La$_6$Ru$_2$Zn (space group #12) / DFT (r2SCAN) / reflectivity (450 nm): 58 % / reflectivity (550 nm): 57 % / reflectivity (633 nm): 59 % / reflectivity (650 nm): 59 %
YRh$_3$Ge$_2$ (space group #74) / DFT (r2SCAN) / mean Y Bader volume: 15.8 Å³ / mean Rh Bader volume: 18.7 Å³ / mean Ge Bader volume: 14.1 Å³
C$_{12}$H$_{18}$O$_2$ (space group #2) / r2SCAN+rVV10 / density-of-states mass of conduction electrons: 8.1 m0 / 300 K effective density of conduction-band states N$_C$: 5.8e+20 per cm³ / energy offset of the second conduction band from the first: 0.00 eV / hole effective mass: 9.4 m0 / hole DOS effective mass: 11 m0 / effective density of states at the valence band edge at 300 K: 9.1e+20 per cm³
Hf$_6$PtSb$_2$ (space group #189) / DFT (r2SCAN) / compression modulus: 137 GPa